Simulation summary

formula, symmetry, method, remark, formation energy referenced to the Cm phases of In3GaAl2As6 and In3GaAl2P6 [meV per atom]
In3GaAl2As5P, Cm, DFT-LDA, doubtful: it includes the strain energy of another functional's geometry, -0.211